Simulation summary

Within r²SCAN with semicore states, an O atom (bonded to 2 Ga and 2 Zn at 1.87 to 2.11 Å) in amorphous InGaZnO4 (cooled at 3 K/ps) (defect-free, quenched sample 1) (remark: such values missed their lab check; a learned potential made the glass) is found to have a ¹⁷O quadrupole coupling constant (C_Q) of 4.87 MHz.